Calculated properties

## CrTiSi3C5 (P3m1), +1% biaxial strain in the (0001) plane, other dimensions held
DFT (LDA) results
net magnetic moment μ: 0.20 μB per atom